{"formula": "orthorhombic Ta11W", "sg": "Cmmm, orthorhombic", "case": "+3% isotropic strain within the (001) plane", "xc": "PBEsol", "cell volume per atom [A^3/atom]": 17.9}
{"formula": "monoclinic Ag2CdSnTeS2Se", "sg": "Cm, monoclinic", "case": "+2.4% uniaxial deformation along [010]", "xc": "r2SCAN", "cell volume per atom [A^3/atom]": 27.7}
{"formula": "Ta3W3Ti2", "sg": "Immm", "xc": "SG4", "density of states N(E) averaged over approximately E_F ± 0.2 eV [states/eV per atom]": 1.079}
{"formula": "Sb4N6Se", "sg": "Pnnm", "xc": "r2SCAN", "calculated E_g [eV]": 0.55}